Computed values

crystal & system & method & remark & shortest Mn-Mn distance within the cluster [Å] & shortest distance to a surface P atom [Å] & net Bader charge on the cluster [e] & net Hirshfeld spin moment on the cluster [μB] & adhesion energy against the free cluster frozen in this shape (positive if bound) [eV] \\
\hline
cluster of 2 Mn atoms on the bare InP(110) surface & lowest flat-lying form & r2SCAN+rVV10 & an atom lies within the surface & 2.85 & 2.37 & 1.73 & 0.1 & 4.72 \\